DFT results

1. SrFeO2I in C2/m: r2SCAN+U shortest Fe–O bond length 1.90 angstrom, shortest Sr–O bond length 2.42 angstrom, shortest Sr–I bond length 3.27 angstrom
2. Ca3 Ru2 Zn9 in #71: r2SCAN meta-GGA nearest-neighbour Zn–Zn distance 2.52 angstrom, shortest Ru–Zn bond length 2.57 angstrom, shortest Ca–Zn bond length 2.98 angstrom, shortest Ca–Ru bond length 3.01 angstrom
3. In4 Rh2 Sc3 in #174: r2SCAN meta-GGA shortest Rh–In bond length 2.71 angstrom, shortest Sc–Rh bond length 2.75 angstrom, nearest-neighbour In–In distance 2.86 angstrom
4. Y2Pd5Cu5 in Pmmm: r2SCAN meta-GGA nearest-neighbour Cu–Cu distance 2.50 angstrom, shortest Pd–Cu bond length 2.59 angstrom, shortest Y–Pd bond length 2.87 angstrom
5. Ag1 Br6 Ca1 Cs2 in #123: r2SCAN+rVV10 shortest Ag–Br bond length 2.65 angstrom, shortest Ca–Br bond length 2.76 angstrom, shortest Cs–Br bond length 3.84 angstrom
6. Cu1 Ir1 N1 Sr2 in #123: r2SCAN meta-GGA shortest Ir–N bond length 1.88 angstrom, shortest Sr–N bond length 2.69 angstrom, shortest Sr–Cu bond length 3.28 angstrom
7. Sc3Ru2Cu in P4/mmm: r2SCAN meta-GGA shortest Sc–Ru bond length 2.71 angstrom, shortest Sc–Cu bond length 2.82 angstrom
8. Hf1 Pd1 Zr1 in #129: r2SCAN meta-GGA shortest Hf–Pd bond length 2.87 angstrom, shortest Zr–Pd bond length 2.91 angstrom
9. C₁₅H₁₃N₃O₂S in #2: r2SCAN+rVV10 shortest H–N bond length 1.01 angstrom, shortest C–H bond length 1.08 angstrom, nearest-neighbour N–N distance 1.27 angstrom, shortest C–N bond length 1.34 angstrom, nearest-neighbour C–C distance 1.38 angstrom, shortest O–S bond length 1.44 angstrom
10. Ga9 In1 Zn2 in #191: r2SCAN meta-GGA shortest Zn–Ga bond length 2.40 angstrom, nearest-neighbour Ga–Ga distance 2.68 angstrom, shortest In–Ga bond length 3.28 angstrom
11. Ag6 Pd1 Y2 in #12: r2SCAN meta-GGA shortest Y–Pd bond length 2.83 angstrom, nearest-neighbour Ag–Ag distance 2.89 angstrom
12. Ac2 S1 Te2 in #36: r2SCAN+rVV10 shortest Ac–S bond length 2.88 angstrom, shortest Ac–Te bond length 3.29 angstrom
13. Nb6 Ni1 Ru1 in #200: r2SCAN meta-GGA nearest-neighbour Nb–Nb distance 2.55 angstrom, shortest Nb–Ru bond length 2.85 angstrom, shortest Nb–Ni bond length 2.86 angstrom
14. Pu3 Rb4 S8 Zr1 in #166: r2SCAN+rVV10 shortest Zr–S bond length 2.64 angstrom, shortest Pu–S bond length 2.80 angstrom, shortest Rb–S bond length 3.27 angstrom
15. CaFe5P3 in Cmcm: r2SCAN meta-GGA shortest Fe–P bond length 2.24 angstrom, nearest-neighbour Fe–Fe distance 2.38 angstrom, shortest Ca–P bond length 2.95 angstrom
16. Ba2Ti3Nb4O18 in P21/c: r2SCAN meta-GGA shortest Ti–O bond length 1.82 angstrom, shortest Nb–O bond length 1.84 angstrom, shortest Ba–O bond length 2.82 angstrom
17. Ca5CoO6 in C2/m: r2SCAN+U shortest Co–O bond length 2.27 angstrom, shortest Ca–O bond length 2.33 angstrom
18. plutonium(III) phosphate monazite: r2SCAN+U shortest P–O bond length 1.53 angstrom, shortest Pu–O bond length 2.41 angstrom
19. Y2CoNiAl4 in Amm2: r2SCAN meta-GGA shortest Co–Al bond length 2.45 angstrom, shortest Ni–Al bond length 2.45 angstrom, shortest Y–Co bond length 2.79 angstrom, shortest Y–Ni bond length 2.82 angstrom
20. Nb1 Zn13 in #12: r2SCAN meta-GGA nearest-neighbour Zn–Zn distance 2.54 angstrom, shortest Nb–Zn bond length 2.68 angstrom
21. Ru1 Zr3 in #63: r2SCAN meta-GGA shortest Zr–Ru bond length 2.67 angstrom
22. Ga1 La3 Pt8 in #160: r2SCAN meta-GGA shortest Pt–Ga bond length 2.60 angstrom, nearest-neighbour Pt–Pt distance 2.71 angstrom, shortest La–Pt bond length 3.02 angstrom
23. neodymium tantalate in #14: r2SCAN meta-GGA shortest Ta–O bond length 1.91 angstrom, shortest Nd–O bond length 2.32 angstrom
24. K3 Pa1 S8 U3 in #166: r2SCAN+rVV10 shortest Pa–S bond length 2.75 angstrom, shortest U–S bond length 2.82 angstrom, shortest K–S bond length 3.18 angstrom